Calculations on hexagonal zinc monoselenide (P6_222, #180) with DFT-PBEsol (remark: doubtful) yield a lowest optical phonon frequency at Γ (imaginary shown as negative) of 57.56 1/cm and a relative permittivity ε_r (electronic contribution, averaged over directions) of 10.40. As measured, ZnSe (F-43m) has an electronic permittivity of 5.7.
With GFN1-xTB (tight binding), we obtain for Al3InP4 (P-43m) (-0.5% biaxial strain in the (001) plane) a lowest optical phonon frequency at Γ (imaginary shown as negative) of 78.09 1/cm.
Calculations on trigonal Ga2AlP3 (P3m1, #156) (-1% biaxial strain parallel to (0001)) with CHGNet 0.3.0 (machine-learned potential) yield a lowest optical phonon frequency at Γ (imaginary shown as negative) of 48.98 1/cm.
Calculations on cubic BaPbZr2O6 (Fm-3m, #225) with DFT (r2SCAN) yield a lowest optical phonon frequency at Γ (imaginary shown as negative) of -140.5 1/cm.